Calculated properties

gaseous Si(nPr)F2 (name: difluoro(propyl)silicon) was studied in binary-encounter-Bethe (BEB) theory on Hartree-Fock orbitals with an ωB97M-V threshold (remark: not checked against measurements), where its maximum total electron ionization cross section σ_max equals 12.0 Å² and its electron energy at the peak of the ionisation cross section equals 84 eV.
gaseous CoCl2(NH3) (name: amminedichlorocobalt) was studied in binary-encounter-Bethe (BEB) theory on Hartree-Fock orbitals with an ωB97M-V threshold (remark: not checked against measurements; Hartree-Fock's electronic state may differ from DFT's), where its maximum total electron ionization cross section σ_max equals 12.2 Å² and its electron energy at the peak of the ionisation cross section equals 76 eV.
Within binary-encounter-Bethe (BEB) theory on Hartree-Fock orbitals with an ωB97M-V threshold, gaseous WHCl2 (name: dichlorohydridotungsten) (remark: not checked against measurements; Hartree-Fock's electronic state may differ from DFT's) is found to have a maximum total electron ionization cross section σ_max of 11.2 Å² and an electron energy at the peak of the ionisation cross section of 70 eV.
Within binary-encounter-Bethe (BEB) theory on Hartree-Fock orbitals with an ωB97M-V threshold, gaseous SiPhF2 (name: difluoro(phenyl)silicon) (remark: not checked against measurements) is found to have a maximum total electron ionization cross section σ_max of 16.0 Å² and an electron energy at the peak of the ionisation cross section of 82 eV.
Within binary-encounter-Bethe (BEB) theory on Hartree-Fock orbitals with an ωB97M-V threshold, gaseous CClI2 (name: chlorodiiodomethyl radical) (remark: not checked against measurements) is found to have a maximum total electron ionization cross section σ_max of 14.8 Å² and an electron energy at the peak of the ionisation cross section of 60 eV.
gaseous IrCp(CO)(py) (name: carbonyl(cyclopentadienyl)(pyridine)iridium) was studied in binary-encounter-Bethe (BEB) theory on Hartree-Fock orbitals with an ωB97M-V threshold (remark: not checked against measurements; Hartree-Fock's electronic state may differ from DFT's), where its maximum total electron ionization cross section σ_max equals 32.2 Å² and its electron energy at the peak of the ionisation cross section equals 76 eV.
Within binary-encounter-Bethe (BEB) theory on Hartree-Fock orbitals with an ωB97M-V threshold, gaseous NMe2 (name: dimethylaminyl radical) (remark: its ionization threshold is unsure) is found to have a maximum total electron ionization cross section σ_max of 7.44 Å².
Within binary-encounter-Bethe (BEB) theory on Hartree-Fock orbitals with an ωB97M-V threshold, gaseous TaEtCl2 (name: dichloro(ethyl)tantalum) (remark: not checked against measurements; Hartree-Fock's electronic state may differ from DFT's; a ground state's spin is unsure) is found to have a maximum total electron ionization cross section σ_max of 16.4 Å² and an electron energy at the peak of the ionisation cross section of 70 eV.
Within binary-encounter-Bethe (BEB) theory on Hartree-Fock orbitals with an ωB97M-V threshold, gaseous Ir(allyl)(CO)3 (name: (allyl)tricarbonyliridium) (remark: not checked against measurements; Hartree-Fock's electronic state may differ from DFT's) is found to have a maximum total electron ionization cross section σ_max of 19.9 Å² and an electron energy at the peak of the ionisation cross section of 84 eV.
Within binary-encounter-Bethe (BEB) theory on Hartree-Fock orbitals with an ωB97M-V threshold, gaseous Rh(allyl)(CO)2 (name: (allyl)dicarbonylrhodium) (remark: not checked against measurements; Hartree-Fock's electronic state may differ from DFT's) is found to have a maximum total electron ionization cross section σ_max of 18.3 Å² and an electron energy at the peak of the ionisation cross section of 82 eV.
Within binary-encounter-Bethe (BEB) theory on Hartree-Fock orbitals with an ωB97M-V threshold, gaseous NbH4 (name: niobium tetrahydride) (remark: not checked against measurements; Hartree-Fock's electronic state may differ from DFT's) is found to have a maximum total electron ionization cross section σ_max of 6.97 Å² and an electron energy at the peak of the ionisation cross section of 63 eV.